Q: What does DFT (PBE) give for BaPbZr2O6 [P4/mmm, tetragonal] (+0.5% (001) biaxial strain)?
A: The E(ε) − E(0) is 0.688 meV atom⁻¹ and the mean in-plane stress σ_∥ (positive = tensile) is 1.593 GPa.

Q: What does Stillinger-Weber (force field) give for Cd2SSe [I212121, orthorhombic] (+2% (001) biaxial strain)?
A: The E(ε) − E(0) is 6.577 meV atom⁻¹ and the mean in-plane stress σ_∥ (positive = tensile) is 1.968 GPa.